{"compound": "MgCdSc4Se8", "space_group": "F-43m", "method": "PET-OMat-S (machine-learned potential)", "softest optical mode frequency at q = 0 (negative if unstable) [cm^-1]": 63.84}
{"compound": "AuCuSn2", "space_group": "P-3m1, #164", "system": "[0001] axis strained uniaxially by -3.6%", "method": "PET-OMAD-S (machine-learned potential)", "remark": "without LO-TO splitting", "top zone-centre optical mode [cm^-1]": 255}